Computed values

EAM (force field) gives Fe2Pt2Cu3Ni3 [Pm] a transverse wave speed cT in a polycrystalline solid of 2.018 km s⁻¹ and a θD from the mean sound velocity of 295.4 K.
HISS gives FeLaSi3 [I4mm, tetragonal] a DOS near EF (about ±0.4 eV) of 0.315 states/eV per atom.
DFT-r2SCAN gives Mn_W in Mo6WNb [P4/mmm, tetragonal] (1 in 4) a DOS near EF (about ±0.4 eV) of 0.522 states/eV per atom, a degree of spin polarisation around EF of 10.60 % and a maximum site-projected spin moment of 3.063 Bohr magnetons.
AM05 predicts that vanadium at the Mo position (site 4 of 5) in Mo5WTa2N8 [P3m1, trigonal] (20% V) has a DOS near EF (about ±0.4 eV) of 0.344 states/eV per atom.
DFT-r2SCAN gives the (110) surface of CuAg3La4 [P4/mmm, tetragonal] (10.5 Å film) a γ_surf of 0.8 J/m².
DFT-HSE06 predicts that a neutral N interstitial in MgZr9In2 [P4/mmm] (24-atom cell) has a DOS near EF (about ±0.4 eV) of 0.688 states/eV per atom.
DFT-r2SCAN predicts that a neutral vanadium-on-In antisite (site 2 of 2) in AlIn2VO6 [R3, rhombohedral] (40-atom cell, from the pure elements) has an E_form of -1.8 eV.
r2SCAN+D3(BJ)-ATM predicts that the (11-20) surface of AuTi4AsN2 [P-6m2, hexagonal] (7.7 Å film) has a work function of 3.7 eV.